First-principles data

Crystal	Case	Functional	Remark	Result
interstitial fluorine just below the silicon-terminated (011) surface of IrSi	axes b < a < c, 1.3 F atoms/nm², most stable site up to 2.15 Å deep	rev-vdW-DF2	a host atom moved far off its site	height h of F above the top atoms of the bare surface -2.08 angstrom; r(F–nearest Si) 1.76 angstrom; Bader charge on F -0.83 e
the transition state for diffusion of F into the stepped Rh(211) surface	the most weakly bound atom of an adsorbed layer of 5.6 F atoms/nm² (4 per cell), with the others left on the surface, between its most stable site on the surface and that up to 2.15 Å deep	rev-vdW-DF2	the saddle leads to a state with a displaced host atom	height h of F above the top atoms of the bare surface -1.93 angstrom; r(F–nearest Rh) 2.05 angstrom; distance between F and its nearest F neighbour in the adsorbed layer 4.70 angstrom; Bader charge on F -0.63 e